DFT results

Q: What does AM05 give for cubic Co3W in Pm-3n, cubic (magnetic moments reversed on every other (111) plane)?
A: The magnetic moment per atom is 0.00 μB per atom.

Q: What does rMS-RPBEl give for Hf3Co8Au in R3m?
A: The magnetic moment per atom is 0.73 μB per atom.

Task: estimate the r2SCAN result for monoclinic Zn4IrMn in C2/m, monoclinic (uniaxial [100] strain of +1.5%).
Answer: magnetic moment per atom 0.00 μB per atom

Q: What does PBEsol give for NpSn3 in Pm-3m (+4.5% biaxial strain in the (001) plane, other dimensions held)?
A: The magnetic moment per atom is 0.00 μB per atom.